Simulation summary

At the vdW-DF level, Cd4MgSTe4 (Cm, #8) shows a cell volume per atom of 35 Å3/atom.

According to r²SCAN+D3(BJ), Mo3WSe8 (Pm, #6) has a cell volume per atom of 20 Å3/atom.

According to HSE06 hybrid DFT, LiAlSe2 (I-42d, #122) (-2.4% uniaxial strain along [100]) has a cell volume per atom of 23 Å3/atom.

According to GGA-PBEsol, LaZrC2 (R-3m, #166) has a cell volume per atom of 16 Å3/atom.